Computed values

Crystal; Case; Method; Remark; Result
clean Cu(111); "reaction [C4H9S]* + Ru(tmm)(CO)3 → [C4H9S]Ru(tmm)(CO)2* + CO (Ru(tmm)(CO)3 = tricarbonyl(trimethylenemethane)ruthenium) at a full inhibitor layer of diethyl sulfide (bound by Et2S → C4H9S* + ½ H2; 2.7 per nm²), surface cell area 1.48 nm², p = 10 Pa"; transition-state theory on rev-vdW-DF2//r2SCAN+rVV10; "not checked against measurements; an unconfirmed saddle; with estimated vibrations"; "lg(k/s⁻¹) for the reaction starting from the adsorbed state, 250 °C -2.9; log10 of the reaction probability per surface collision at 250 °C -18.5"
a-HfO2 (6.7 OH/nm²); "reaction O-H* + HfCl4 → O-HfCl3* + HCl at a full inhibitor layer of methanethiol (bound by MeSH + OH* → CH3S* + H2O; 3.3 per nm²), less one molecule per cell,, surface cell area 1.19 nm², p = 10 Pa"; transition-state theory on rev-vdW-DF2//r2SCAN+rVV10; "not checked against measurements; from a constrained structure, not a true saddle; one patch of a glass that a learned potential made; with estimated vibrations"; "lg(k/s⁻¹) for the reaction starting from the adsorbed state, 250 °C 3.8; log10 of the reaction probability per surface collision at 250 °C -1.9"
methyl-terminated amorphous SiO2 with residual OH (2.8 Si-CH3 and 1.4 OH per nm²), a model of SiOCH; "reaction O-[C3H9Si]* + Cu(dmap)2 → O-Cu(dmap)* + [C3H9Si]dmap (Cu(dmap)2 = bis(1-dimethylamino-2-propoxo)copper) at a full inhibitor layer of (dimethylamino)trimethylsilane (bound by SiMe3(NMe2) + H* → SiC3H9* + C2H7N; 0.7 per nm²), surface cell area 1.45 nm², p = 10 Pa"; transition-state theory on optB88-vdW//r2SCAN+rVV10; "not checked against measurements; one patch of a glass that a learned potential made; the slab may have a lower form; with estimated vibrations"; lg(k/s⁻¹) for the reaction starting from the adsorbed state, 250 °C -2.5
bare W(110); "reaction [C4H9S]* + ZrCp(NMe2)3 → NMe2* + [C4H9S]Zr(C5H5)(NMe2)2 (ZrCp(NMe2)3 = (cyclopentadienyl)tris(dimethylamido)zirconium) at a full inhibitor layer of butanethiol (bound by BuSH → C4H9S* + ½ H2; 6.1 per nm²), 1.48 nm² cell, gas at 10 Pa"; transition-state theory on rev-vdW-DF2//r2SCAN+rVV10; "not checked against measurements; an inhibitor lifts off the surface, over an unknown barrier; from a constrained structure, not a true saddle; with estimated vibrations"; lg(k/s⁻¹) for the reaction starting from the adsorbed state, 250 °C -77.2
2×1 reconstruction of Si(100) with one NH2 and one H coadsorbed on each dimer and NH2 at the same end of every dimer in a row; "reaction [C4H9S]* + Hf(NMe2)4 → NMe2* + [C4H9S]Hf(NMe2)3 (Hf(NMe2)4 = tetrakis(dimethylamido)hafnium) at a full inhibitor layer of butanethiol (bound by BuSH + NH2* → C4H9S* + NH3; 3.4 per nm²), less one molecule per cell,, surface cell area 1.18 nm², p = 10 Pa"; transition-state theory on rev-vdW-DF2//r2SCAN+rVV10; "not checked against measurements; from a constrained structure, not a true saddle; with estimated vibrations"; lg(k/s⁻¹) for the reaction starting from the adsorbed state, 250 °C -1.4
bare TiN(100) surface; "reaction Si2Cl6 → SiCl3* + SiCl3* at a full inhibitor layer of butanethiol (bound by BuSH → C4H9S* + ½ H2; 5.6 per nm²), less one molecule per cell,, surface cell area 1.78 nm², p = 10 Pa"; transition-state theory on optB88-vdW//r2SCAN+rVV10; "not checked against measurements; from a constrained structure, not a true saddle; the reference layer relaxed to a lower form; with estimated vibrations"; lg(k/s⁻¹) for the reaction starting from the adsorbed state, 400 °C -13.9
amorphous Al2O3 with 7.2 OH per nm²; "reaction O-[C3H9Si]* + MoO2(acac)2 → O-MoO(acac)2(O[C3H9Si])* (MoO2(acac)2 = bis(acetylacetonato)dioxomolybdenum) at a full inhibitor layer of (dimethylamino)trimethylsilane (bound by SiMe3(NMe2) + H* → SiC3H9* + C2H7N; 2.7 per nm²), 1.11 nm² cell, gas at 10 Pa"; transition-state theory on HSE06-D3(BJ)//r2SCAN+rVV10; "not checked against measurements; one patch of a glass that a learned potential made; the slab has a lower form; with estimated vibrations"; lg(k/s⁻¹) for the reaction starting from the adsorbed state, 250 °C -9.8